1. OH-terminated amorphous SiO2 (4.1 OH nm⁻²), HfCl4 adsorbed on a full inhibitor layer of butyl(dimethylamino)dimethylsilane (bound by SiMe2(nBu)(NMe2) + H* → SiC6H15* + C2H7N; 2.1 per nm²), less one molecule per cell,, 1.45 nm² supercell: transition-state theory on HSE06-D3(BJ)//r2SCAN+rVV10 (remark: not checked against measurements; one patch of a glass that a learned potential made; the slab has a lower form; with estimated vibrations) Arrhenius activation energy of molecular desorption (250 °C) 1.07 eV, log10 of the rate constant of molecular desorption in s⁻¹ (150 °C) 5.1, log10 of the rate constant of molecular desorption in s⁻¹ (250 °C) 7.5, log10 of the rate constant of molecular desorption in s⁻¹ (350 °C) 9.1
2. bare (0001) face of ruthenium, tetrakis(dimethylamido)hafnium adsorbed on a full inhibitor layer of benzaldehyde (bound by benzaldehyde → C7H5O* + ½ H2; 2.5 per nm²), 1.57 nm² supercell: transition-state theory on rev-vdW-DF2//r2SCAN+rVV10 (remark: not checked against measurements; with estimated vibrations) Arrhenius activation energy of molecular desorption (250 °C) 0.67 eV, log10 of the rate constant of molecular desorption in s⁻¹ (150 °C) 11.1, log10 of the rate constant of molecular desorption in s⁻¹ (250 °C) 12.7